According to LDA, an Y-on-Zr substitution (YZr) in tetragonal zirconium trialuminide (x_Y = 25%) has a DOS within ~0.4 eV of E_F of 0.293 states/eV per atom.

According to PBE+D3(BJ), a neutral S-on-Se antisite (next to 3 Nb) in NbSn2S4Se2 (P3m1) (36-atom cell) has a DOS within ~0.4 eV of E_F of 0.257 states/eV per atom.

According to AM05, Al₂InB₃Sb₃As₃ (Cm, no. 8) has a DOS within ~0.4 eV of E_F of 0.121 states/eV per atom.

According to LDA, vanadium niobium oxide (VNbO₄) (Pmn2₁, no. 31) has a DOS within ~0.4 eV of E_F of 0.481 states/eV per atom, a near-E_F spin polarization of 53.94 % and a highest spin magnetic moment among all atomic sites of 1.101 μB.